DFT results

* TiMg$_{3}$B$_{8}$ [P6/mmm, hexagonal]: r²SCAN (remark: doubtful: it includes the strain energy of another functional's geometry) energy of mixing from MgB2 and TiB2 in the P6/mmm structure 51.25 meV/atom